- hexagonal YCo3Ga2(10-10) surface in No. 191: r²SCAN surface energy 1.67 J/m²